DFT results

Crystal & Space group & System & Functional & ΔH$_f$ [eV/atom] \\
\hline
BaCr$_2$SnS$_5$ & No. 2 & - & r2SCAN & -1.24 \\
Te$_2$S$_3$ & No. 139 & - & r2SCAN+rVV10 & 0.27 \\
MgMo$_2$Se$_7$ & No. 1 & - & r2SCAN+rVV10 & -0.71 \\
TiCr2Ir3 & P63/mmc & - & r2SCAN & -0.27 \\
Ag4CdFe2SnO8 & C2/m & - & r2SCAN & -1.07 \\
Ti$_2$NbV & No. 225 & - & r2SCAN & 0.06 \\
Ge$_2$Si & No. 74 & - & r2SCAN & 0.01 \\
Bi2Ni2S5 & P63/mmc & - & r2SCAN+rVV10 & -0.29 \\
Y2TaO5 & Cm & - & r2SCAN & -3.52 \\
Y$_2$Mo$_3$N$_6$ & No. 60 & - & r2SCAN & -1.22 \\
Te$_2$S & No. 156 & - & r2SCAN+rVV10 & 0.08 \\
Al2IrO6 & P-31c & - & r2SCAN & -2.05 \\
AgCuFeO2ClF & P4/nmm & - & r2SCAN+U & -1.22 \\
ZnInTe & No. 62 & - & r2SCAN+rVV10 & -0.12 \\
AuIn2Sn & R-3m & - & PBEsol & -0.13 \\
CaAgSe2 & P1 & - & r2SCAN & -1.18 \\
Ag$_3$ZrNbS$_5$ & No. 2 & - & r2SCAN+rVV10 & -0.94 \\
AcNbO$_4$ & No. 13 & - & r2SCAN & -3.40 \\
AlB$_8$ & No. 2 & spin polarization neglected & r2SCAN & 0.01 \\
Ru$_3$O$_4$ & No. 14 & - & r2SCAN & -0.92 \\
Cr$_6$Ru & No. 166 & - & r2SCAN & 0.07 \\
TaPtGa & F-43m & - & r2SCAN & -0.69 \\
CaFeRuO$_4$ & No. 186 & - & r2SCAN+U & -1.83 \\
La$_4$Fe$_6$O$_{15}$ & No. 8 & - & r2SCAN & -2.50 \\
PdB & No. 62 & - & r2SCAN & -0.01 \\
YTi$_{15}$O$_{24}$ & No. 1 & - & r2SCAN+U & -3.19 \\
Zr$_2$AlSb$_2$ & No. 64 & - & r2SCAN+rVV10 & -0.60 \\
CrTiO4 & I41md & - & r2SCAN & -2.70 \\
CuInZrTe$_4$ & No. 6 & - & r2SCAN+rVV10 & -0.58 \\
YInN$_2$ & No. 33 & - & r2SCAN & -0.91 \\
Mg$_2$Ga$_2$O$_5$ & No. 2 & - & r2SCAN & -2.48 \\
DyZr$_3$N$_2$ & No. 38 & - & r2SCAN & -1.29 \\